r2SCAN meta-GGA gives HfPdGa (P-62c) a percent change of axes for 1 percent of volume (a) of 0.29 and a percent change of axes for 1 percent of volume (c) of 0.41.
r2SCAN meta-GGA predicts that LaIr2O6 (P-31m, trigonal) has a percent change of axes for 1 percent of volume (a) of 0.18 and a percent change of axes for 1 percent of volume (c) of 0.65.
r2SCAN meta-GGA predicts that EuZnSbF (P4/nmm, tetragonal) has a percent change of axes for 1 percent of volume (a) of 0.24 and a percent change of axes for 1 percent of volume (c) of 0.53.
r2SCAN meta-GGA gives Ca6MnN5 (P63/mcm) a percent change of axes for 1 percent of volume (a) of 0.33 and a percent change of axes for 1 percent of volume (c) of 0.34.
r2SCAN meta-GGA gives SrAl2H2 (P-3m1, trigonal) a percent change of axes for 1 percent of volume (a) of 0.21 and a percent change of axes for 1 percent of volume (c) of 0.58.
r2SCAN+U gives Cr2O3 (R-3c) a percent change of axes for 1 percent of volume (a) of 0.34 and a percent change of axes for 1 percent of volume (c) of 0.33.
r2SCAN meta-GGA gives Sc2GeO5 (C2/c, monoclinic) a percent change of axes for 1 percent of volume (a) of 0.13, a percent change of axes for 1 percent of volume (b) of 0.38 and a percent change of axes for 1 percent of volume (c) of 0.41.
r2SCAN meta-GGA gives Y3AgO6 (P-1, triclinic) a percent change of axes for 1 percent of volume (a) of 0.32, a percent change of axes for 1 percent of volume (b) of 0.23 and a percent change of axes for 1 percent of volume (c) of 0.40.
r2SCAN meta-GGA predicts that PrZn2 (Imma, orthorhombic) has a percent change of axes for 1 percent of volume (a) of 0.19, a percent change of axes for 1 percent of volume (b) of 0.24 and a percent change of axes for 1 percent of volume (c) of 0.58.
r2SCAN+U predicts that MnSn(BO3)2 (R-3, rhombohedral) has a percent change of axes for 1 percent of volume (a) of 0.21 and a percent change of axes for 1 percent of volume (c) of 0.59.
r2SCAN+rVV10 gives MoO3 (Cmcm, orthorhombic) a percent change of axes for 1 percent of volume (a) of 0.04, a percent change of axes for 1 percent of volume (b) of 0.96 and a percent change of axes for 1 percent of volume (c) of 0.00.
r2SCAN meta-GGA gives Ba2Mg3Si4 (C2/m, monoclinic) a percent change of axes for 1 percent of volume (a) of 0.37, a percent change of axes for 1 percent of volume (b) of 0.33 and a percent change of axes for 1 percent of volume (c) of 0.30.
r2SCAN meta-GGA gives Zr2Fe3Si (P63/mmc, hexagonal) a percent change of axes for 1 percent of volume (a) of 0.31 and a percent change of axes for 1 percent of volume (c) of 0.38.
r2SCAN meta-GGA predicts that SnGeO4 (I41md) has a percent change of axes for 1 percent of volume (a) of 0.43 and a percent change of axes for 1 percent of volume (c) of 0.14.
r2SCAN meta-GGA gives rutile ZnF2 (P42/mnm) a percent change of axes for 1 percent of volume (a) of 0.42 and a percent change of axes for 1 percent of volume (c) of 0.16.
r2SCAN meta-GGA gives alpha-TiAu a percent change of axes for 1 percent of volume (a) of 0.34 and a percent change of axes for 1 percent of volume (c) of 0.33.
r2SCAN meta-GGA gives Fe6Ge2Si (P-62m, hexagonal) a percent change of axes for 1 percent of volume (a) of 0.25 and a percent change of axes for 1 percent of volume (c) of 0.51.
r2SCAN+U predicts that Sr2Co(BO3)2 (C2/m, monoclinic) has a percent change of axes for 1 percent of volume (a) of 0.28, a percent change of axes for 1 percent of volume (b) of 0.17 and a percent change of axes for 1 percent of volume (c) of 0.51.
r2SCAN meta-GGA gives Sc4TiN5 (I4/mmm, tetragonal) a percent change of axes for 1 percent of volume (a) of 0.33 and a percent change of axes for 1 percent of volume (c) of 0.34.
r2SCAN meta-GGA predicts that MgGa2 (P63/mmc, hexagonal) has a percent change of axes for 1 percent of volume (a) of 0.28 and a percent change of axes for 1 percent of volume (c) of 0.44.
r2SCAN meta-GGA gives BaMnGe (P4/nmm, tetragonal) a percent change of axes for 1 percent of volume (a) of 0.16 and a percent change of axes for 1 percent of volume (c) of 0.67.
r2SCAN meta-GGA predicts that LaB2O4F (Pbca, orthorhombic) has a percent change of axes for 1 percent of volume (a) of 0.52, a percent change of axes for 1 percent of volume (b) of 0.22 and a percent change of axes for 1 percent of volume (c) of 0.25.
r2SCAN meta-GGA gives NiSi (Pmmn) a percent change of axes for 1 percent of volume (a) of 0.85, a percent change of axes for 1 percent of volume (b) of 0.01 and a percent change of axes for 1 percent of volume (c) of 0.13.
r2SCAN+U predicts that Mn2Ti3O8 (C2/m, monoclinic) has a percent change of axes for 1 percent of volume (a) of 0.35, a percent change of axes for 1 percent of volume (b) of 0.25 and a percent change of axes for 1 percent of volume (c) of 0.27.
r2SCAN meta-GGA predicts that Ti3SnO8 (P2, monoclinic) has a percent change of axes for 1 percent of volume (a) of 0.30, a percent change of axes for 1 percent of volume (b) of 0.42 and a percent change of axes for 1 percent of volume (c) of 0.28.
r2SCAN meta-GGA gives HfFeGe (P-62m, hexagonal) a percent change of axes for 1 percent of volume (a) of 0.31 and a percent change of axes for 1 percent of volume (c) of 0.39.
r2SCAN meta-GGA gives YFe3 (P63/mmc, hexagonal) a percent change of axes for 1 percent of volume (a) of 0.36 and a percent change of axes for 1 percent of volume (c) of 0.28.
r2SCAN+rVV10 gives SbSiTe3 (R-3, rhombohedral) a percent change of axes for 1 percent of volume (a) of 0.15 and a percent change of axes for 1 percent of volume (c) of 0.70.
r2SCAN+rVV10 gives Bi3AsS6 (P21/m, monoclinic) a percent change of axes for 1 percent of volume (a) of 0.28, a percent change of axes for 1 percent of volume (b) of 0.17 and a percent change of axes for 1 percent of volume (c) of 0.53.
r2SCAN meta-GGA predicts that CrBe12 (I4/mmm) has a percent change of axes for 1 percent of volume (a) of 0.34 and a percent change of axes for 1 percent of volume (c) of 0.32.
r2SCAN meta-GGA predicts that Ba2CuO3 (Immm) has a percent change of axes for 1 percent of volume (a) of 0.39, a percent change of axes for 1 percent of volume (b) of 0.33 and a percent change of axes for 1 percent of volume (c) of 0.28.
r2SCAN meta-GGA predicts that La3CrWO6S3 (P63/m, hexagonal) has a percent change of axes for 1 percent of volume (a) of 0.33 and a percent change of axes for 1 percent of volume (c) of 0.35.